Ti-Mo-Ga compound Ti2MoGa3 (space group Cmmm) / r²SCAN / ΔE_f -0.4 eV/atom
CuSeS (space group Pmn21) / r²SCAN / shear elastic modulus 30.1 GPa / elastic modulus 80.0 GPa / Poisson's ratio (μ) 0.33 / crystallographic density D_x 5.39 g/cm³ / hydrostatic bulk modulus 77.0 GPa / elastic anisotropy (universal index) 0.83
BCNb2 (space group Cmcm) / r²SCAN / mean imaginary part of the interband dielectric function from 800 to 2500 nm 24
LiO6SbW (space group Pbcn) / r²SCAN / tungsten 5d occupation number per atom 3.1 / VBM-referenced center of mass of the occupied W 5d partial DOS -3.51 eV / antimony 5s occupation number per atom 0.7 / VBM-referenced center of mass of the occupied Sb 5s partial DOS -8.20 eV / antimony 5p occupation number per atom 1.0 / VBM-referenced center of mass of the occupied Sb 5p partial DOS -4.88 eV